amorphous Ga-Zn oxide (Ga:Zn = 5:1), Zn atom (bonded to 4 O; 3.02 Å from the defect) at interstitial H (charge -1; as a hydroxyl; nearest metals Ga at 2.4 Å, Ga at 2.6 Å, Ga at 2.7 Å, Zn at 3.0 Å and Ga at 3.2 Å) | r²SCAN (remark: such values missed their lab check; a learned potential made the glass; metals trap two of the electrons) | ⁶⁷Zn NMR quadrupolar coupling parameter C_Q 20.8 MHz | quadrupole asymmetry parameter η 0.76
Rh_2 on clean monoclinic WO₃(001), lowest-energy geometry found, no chemical reaction with the support | GGA-PBEsol (remark: the same calculation in r2SCAN+rVV10 missed its lab check; an atom lies within the surface) | Eb/n relative to isolated adatoms (positive = attractive) 0.04 eV | binding energy of one atom to the rest of the adsorbed cluster, relative to an isolated adatom (positive if bound) 0.07 eV | E_form per atom (vs. bulk metal) 2.72 eV | Eb = (E_slab + n E_atom − E_cluster/slab)/n 3.96 eV
CpH adsorbed on Ni-terminated δ-Ni2Si(100) (axes b < a < c) precovered with 15.3 Si per nm², slab area 1.05 × 10⁻¹⁴ cm² per cell | rev-vdW-DF2 (remark: this method missed its lab check on clean surfaces) | adsorption energy E_ads (negative = bound) -1.35 eV | shift in adsorption energy vs. the clean surface (positive if weaker) 0.80 eV
β-Si₃N₄(0001) with 6.0 NH₂/nm² and 6.0 NH/nm², band of the symmetric Si-N stretch of NH bonded to two Si (mixed with the rock of SiH3 bonded to N; skeletal bend at SiH3 bonded to N; one mode per cell) at the reacting site after the step N-H* + SiH3(NiPr2) → N-SiH3* + HNiPr2, computational cell 1.5 nm² in area | r2SCAN+rVV10 (remark: not checked against measurements; the product may have lower forms) | surface-normal component of the infrared intensity per cell 11 km/mol